beta-silicon nitride, phosphorus replacing nitrogen, 6h N site, charge +1, 1 unpaired electron, no free-carrier scattering, 1e20 defects/cm³, averaged over directions by HSE06 (partly with r2SCAN force constants) + T-matrix and Boltzmann transport (remark: the same calculation in r2SCAN missed its lab check on dopants that give free carriers; the defect's scattering is probably a little low; leaves out scattering by the defect's spin or reorientation; this method makes the pure crystal's conductivity far too high) -> added thermal resistivity at 300 K 8.3 m K/kW